* BaMg2Pb2 in P4/nmm, #129: HSE06 with spin–orbit coupling undoped thermopower S at 300 K with relaxation time inversely proportional to the DOS -33 μV/K
* SrInAs in Pnma, #62: HSE06 with spin–orbit coupling undoped thermopower S at 300 K with relaxation time inversely proportional to the DOS 5 μV/K
* Sn3O4 in Pbam, #55: HSE06 with spin–orbit coupling undoped thermopower S at 900 K with relaxation time inversely proportional to the DOS -72 μV/K
* Ba3Si2As4 in C2/c, #15: HSE06 with spin–orbit coupling undoped thermopower S at 600 K with relaxation time inversely proportional to the DOS -1091 μV/K
* Cu2HgSiSe4 in I-42m, #121: HSE06 with spin–orbit coupling undoped thermopower S at 600 K with relaxation time inversely proportional to the DOS -739 μV/K, undoped thermopower S at 900 K with relaxation time inversely proportional to the DOS -482 μV/K
* BaPdAs2 in Cmcm, #63: r²SCAN with spin–orbit coupling (remark: The undoped crystal's own electrons and holes change the coefficient by 10 μV/K or more up to 10²¹ per cm³ at 300 K, up to 10²¹ at 600 K and up to 10²¹ at 900 K, and the second set's often at heavier doping and lower temperature too. Those values, of which some even have their sign reversed, hang on the overlap, and on giving electrons and holes the same relaxation time. r2SCAN can close a real gap) undoped thermopower S at 300 K with relaxation time inversely proportional to the DOS -7 μV/K
* Sb4S3 in R-3m: r²SCAN with spin–orbit coupling (remark: The undoped crystal's own electrons and holes change the coefficient by 10 μV/K or more up to 10²⁰ per cm³ at 300 K, up to 10²¹ at 600 K and up to 10²¹ at 900 K, and the second set's often at heavier doping and lower temperature too. Those values, of which some even have their sign reversed, hang on the overlap, and on giving electrons and holes the same relaxation time. r2SCAN can close a real gap. HSE06 gives these bands no gap) undoped thermopower S at 600 K with relaxation time inversely proportional to the DOS 16 μV/K, undoped thermopower S at 900 K with relaxation time inversely proportional to the DOS 16 μV/K
* BaSb2 in P21/m, #11: r²SCAN with spin–orbit coupling (remark: The undoped crystal's own electrons and holes change the coefficient by 10 μV/K or more up to 10²⁰ per cm³ at 300 K, up to 10²⁰ at 600 K and up to 10²⁰ at 900 K, and the second set's often at heavier doping and lower temperature too. Those values, of which some even have their sign reversed, hang on the overlap, and on giving electrons and holes the same relaxation time. r2SCAN can close a real gap) undoped thermopower S at 300 K with relaxation time inversely proportional to the DOS 18 μV/K
* hexagonal Laves phase HfAl2: HSE06 with spin–orbit coupling undoped thermopower S at 300 K with relaxation time inversely proportional to the DOS -7 μV/K
* In6S7 in P21/m, #11: r²SCAN with spin–orbit coupling (remark: The undoped crystal's own electrons and holes change the coefficient by 10 μV/K or more up to 10¹⁸ per cm³ at 600 K and up to 10¹⁹ at 900 K, and the second set's often at heavier doping and lower temperature too. Those values, of which some even have their sign reversed, hang on the gap, and on giving electrons and holes the same relaxation time. r2SCAN usually makes a gap too narrow. HSE06 gives these bands a gap of 0.81 eV) undoped thermopower S at 600 K with relaxation time inversely proportional to the DOS 2 μV/K
* GeNb2O6 in Cc, #9: r²SCAN with spin–orbit coupling undoped thermopower S at 900 K with relaxation time inversely proportional to the DOS 558 μV/K
* Ag2SiP2 in I-42d, #122: HSE06 with spin–orbit coupling undoped thermopower S at 300 K with relaxation time inversely proportional to the DOS -66 μV/K
* Na3As in P63/mmc: r²SCAN with spin–orbit coupling (remark: The undoped crystal's own electrons and holes change the coefficient by 10 μV/K or more up to 10¹⁸ per cm³ at 600 K and up to 10¹⁹ at 900 K, and the second set's often at heavier doping and lower temperature too. Those values, of which some even have their sign reversed, hang on the gap, and on giving electrons and holes the same relaxation time. r2SCAN usually makes a gap too narrow. HSE06 gives these bands a gap of 0.66 eV) undoped thermopower S at 300 K with relaxation time inversely proportional to the DOS -994 μV/K
* RbSb2Se4 in P-1: r²SCAN with spin–orbit coupling (remark: The undoped crystal's own electrons and holes change the coefficient by 10 μV/K or more up to 10¹⁸ per cm³ at 900 K, and the second set's often at heavier doping and lower temperature too. Those values hang on the gap, and on giving electrons and holes the same relaxation time. r2SCAN usually makes a gap too narrow. HSE06 gives these bands a gap of 1.56 eV) undoped thermopower S at 900 K with relaxation time inversely proportional to the DOS 63 μV/K
* SrYCuTe3 in Cmcm, #63: r²SCAN with spin–orbit coupling (remark: The undoped crystal's own electrons and holes change the coefficient by 10 μV/K or more up to 10¹⁹ per cm³ at 900 K, and the second set's often at heavier doping and lower temperature too. Those values hang on the gap, and on giving electrons and holes the same relaxation time. r2SCAN usually makes a gap too narrow. HSE06 gives these bands a gap of 0.97 eV) undoped thermopower S at 300 K with relaxation time inversely proportional to the DOS 423 μV/K
* half-Heusler TiPtGe: HSE06 with spin–orbit coupling undoped thermopower S at 900 K with relaxation time inversely proportional to the DOS 496 μV/K